DFT results

| Formula | Symmetry | System | Method | Remark | Result |
|---|---|---|---|---|---|
| cubic SiC | F-43m | carbon on a silicon site at a coherent twin boundary (CTB) on (111), a rotation twin, charge 0 | r²SCAN | not checked against measurements | segregation energy at the site closest to the fault plane (negative = bound) 0.033 eV; minimum segregation energy among sites near the fault, negative if attractive -0.019 eV; Δγ per 1% of sites (dilute random solution estimate) -0.4 mJ/m² |
| cubic Ir | Fm-3m | antimony on an iridium site at a coherent twin boundary (CTB) on (111) | r²SCAN | not checked against measurements | segregation energy at the site closest to the fault plane (negative = bound) -0.078 eV; minimum segregation energy among sites near the fault, negative if attractive -0.109 eV |
| cubic IrAl | Pm-3m | Sc_Ir at the (110) APB, with a shift of 1/2[1-11], after sliding sideways from the ideal structure | PBEsol on r2SCAN geometries | not checked against measurements | segregation energy at the site closest to the fault plane (negative = bound) -1.101 eV |
| single Ta-for-Ni substitution in the outermost atomic layer of the Ni-terminated (100) facet of δ-Ni<sub>2</sub>Si | - | axes b < a < c | rev-vdW-DF2 | this method missed its lab check on pure metals; run without spin, though it may be magnetic; reference state: run without spin, though it may be magnetic | energy of segregation from the corresponding site 4.4 Å deep to this site (negative if favorable) 0.55 eV |
| cubic Al<sub>3</sub>Sc | Pm-3m | vacancy on the Al sublattice at the (111) antiphase domain boundary, with a shift of 1/2[1-10] | PBEsol on rescaled r2SCAN geometries (VASP) | not checked against measurements | segregation energy at the site closest to the fault plane (negative = bound) 0.288 eV; minimum segregation energy among sites near the fault, negative if attractive -0.259 eV |
| cubic AlP | F-43m | tin replacing aluminum at the intrinsic stacking fault on the (111) plane, charge +1 | r2SCAN (VASP) | not checked against measurements; uncertain by about 0.005 eV from the potential step across the fault | dopant segregation energy at the site closest to the fault plane, taken from the side of the polar fault with the lower dopant energy, negative values meaning segregation is favored 0.035 eV; minimum segregation energy over sites near the planar fault, for the side of the polar fault on which the defect has the lower energy, negative if bound to the fault 0.019 eV |
| Rh | Fm-3m | Ru on Rh's site at the intrinsic stacking fault on (111) | r²SCAN | not checked against measurements | segregation energy at the site closest to the fault plane (negative = bound) -0.052 eV |
| cubic Pt | Fm-3m | phosphorus replacing platinum at the intrinsic stacking fault on the (111) plane | r²SCAN | not checked against measurements; a lower structure may be missing; may be too low, as whole planes slid | segregation energy at the site closest to the fault plane (negative = bound) -1.045 eV |